Calculated properties

We ran r2SCAN on HSE06 geometries on a substitutional Re impurity at the Ga site in GaN (gallium nitride) (charge +1, spin 1/2, about Cs symmetry, nucleus: Ga with 4 N at 1.94 to 1.97 Å, 3.34 Å from the atom with the most spin) (remark: the isotropic part lacks core polarization; in a test radical the isotropic part was over 25% off the all-electron value) and found that its gallium-69 contact hyperfine constant is -19.7 MHz and its dipolar hyperfine coupling T(⁶⁹Ga) (A∥ = A<sub>iso</sub> + 2T) is -0.52 MHz.